First-principles data

YbMnSb2 (space group P4/nmm), lead incorporated on the antimony sublattice (Pb_{Sb}) (8-fold site), 1 in 16 | PET-OMat-S+D3(BJ) (machine-learned potential) | substitutional energy 0.54 eV
AgAlSe2 (space group R-3m), (10-10) surface, 4.3 Å film | DFT (PBEsol) | surface energy 0.75 J m-2